First-principles data

Crystal; System; Functional; Remark; Result
bare molybdenum(110); "MoCl5 adsorbed on a full inhibitor layer of 1,3-dimethylimidazol-2-ylidene (bound by IMe → C5H7N2* + ½ H2; 2.6 per nm²), 1.54 nm² of surface per supercell"; r²SCAN+rVV10; not checked against measurements; molecular adsorption energy (negative if bound) -3.51 eV
anatase polymorph of TiO2; (100) film at -0.5% biaxial strain, space group Imma, the ideal anatase cell's axes, single domain at 0 K and fixed strain; r²SCAN+rVV10 with PBEsol's Born charges and ε∞; this method missed its lab check; "average static dielectric constant 46.9; total (electronic + ionic) out-of-plane dielectric constant 60.7; zero-frequency relative permittivity along a 60.7; ε_b(0) 52.8; static permittivity parallel to the c axis 27.2"
amorphous InGaZnO4 of low density (5.24 g/cm³); O atom (neighbours Ga at 1.85 Å (which has 4 O), Zn at 2.10 Å (4 O), In at 2.22 Å (5 O), In at 2.25 Å (5 O)), defect-free, quenched sample 7; LAK ΔSCF on r²SCAN geometries; "not checked against measurements; a learned potential made the glass"; O 1s BE shift vs. mean O BE of the defect-free film -0.06 eV
α-cristobalite SiO2(101) with 4.9 single silanols per nm²; "reaction O-Hf(NEt2)3* → O-Hf(NHEt)(NEt2)2* + CH2=CH2 (alkene elimination; following O-H* + Hf(NEt2)4 → O-Hf(NEt2)3* + HNEt2; the grafted Hf is bonded to one O and one OH of the surface), 1.63 nm² cell"; ωB97M-V//r²SCAN+rVV10; not checked against measurements; "barrier height with respect to an intermediate 2.93 eV; E_a,rev (from an intermediate) 1.48 eV"
clean RuAl(110) surface; Cl atom (bonded to Al) of intact adsorbed AlCl3, coverage 1.00 × 10¹⁴ cm⁻²; PBEsol ΔSCF on r²SCAN+rVV10 geometries; "its lab check passed, but had no case like this; at best metastable, as a reacted form is lower"; Cl 2p3/2 XPS peak position on a Fermi-referenced binding-energy scale calibrated with one measured line 198.56 eV
Cu/Cu(100), single adatom at a close-packed step with alternating Cu and Ru edge atoms; -; transition-state theory on RPBE with PBEsol's prefactor; "the same calculation in r2SCAN+rVV10 missed its lab check on barriers; the added element's arrangement is assumed; the prefactor is assumed, and may be tenfold off"; "push-out rate per path for descending the step at 25 °C 360000 s⁻¹; push-out rate per path for descending the step at 100 °C 9.3e+06 s⁻¹; push-out rate per path for descending the step at 250 °C 3.8e+08 s⁻¹; push-out rate per path for descending the step at 400 °C 2.9e+09 s⁻¹"
(110) face of bare tungsten; ordered monolayer of the phosphonic acid C12H11O3P (R-PO(OH)2 → RPO3H* + ½ H2, R = biphenyl-4-yl), grafting density 4.72 molecules/nm², 2 per simulation cell; rev-vdW-DF2; this kind of calculation missed its lab check; adlayer thickness from the outermost atom of the uncoated surface to that of the adsorbates, disregarding hydrogen 11.5 Å
the aqueous cleavage of the Si-Si bond of SiHF2-SiH3 (a cluster model of silicon) by F⁻; 3 further explicit waters, etchant at 1 mol/L, associative path; LC-ωPBE-D3(BJ)/SMD//B3LYP-D4; this method missed its lab check; "relative Gibbs energy of IM3 at 25 °C (bond broken, new group bound to the center, separated reactants = 0) 49.6 kJ mol⁻¹; Gibbs free energy of the product complex relative to the separated reactants at 25 °C -116.5 kJ mol⁻¹"